A15 V3Al, Nb_{Al}, 1 in 8 by PET-MAD-S 1.6 (machine-learned potential) -> ΔE_sub 1.25 eV
ordered AlP0.5Sb0.5 [#31] by vdW-DF-C09 -> enthalpy of formation -0.32 eV/atom
Sr2Au4ZnAl3 [P-4m2] by DFT-LDA -> DOS within ~0.4 eV of EF 0.502 states/eV per atom
Pt2NiAg, (11-20) thin film, about 8 Å thick by DFT (PBEsol) -> DOS within ~0.2 eV of EF 1.370 states/eV per atom, spin polarization ratio near the Fermi energy -51.72 %, highest spin magnetic moment among all atomic sites 0.918 Bohr magnetons
CaMg5As4(11-20) surface [#164], 6.4 Å film by SG4 -> calculated bandgap energy 0.62 eV
Nb6Ru7 [R-3m], (10-11) surface, 4.4 Å film by HSE06 hybrid DFT -> DOS within ~0.2 eV of EF 0.708 states/eV per atom
CaPd2In7 [I4/mmm], (100) surface, 4.6 Å film by DFT (PBEsol) -> WF 3.94 eV
CoGa2Al6 [P-62m], (10-10) surface, 11.8 Å film by OFR2 -> WF 4.24 eV